Simulation summary

* tin(IV) oxide (SnO2) in P-3m1: SevenNet-l3i5+D3(BJ) (machine-learned potential) formation energy from the elements -1.56 eV atom⁻¹; vs measured: SnO2 (P42/mnm): formation enthalpy -577.6 kJ/mol (298 K)
* B6N5P in Cm: PET-OMAD-S (machine-learned potential) (remark: doubtful: it includes the strain energy of another functional's geometry) formation energy from the elements -0.92 eV atom⁻¹
* RbInClBr in P4mm: MACE-MPA-0 (machine-learned potential) formation energy from the elements -1.36 eV atom⁻¹
* Y2AsPSe8 in I-4m2: vdW-DF-cx formation energy from the elements -0.70 eV atom⁻¹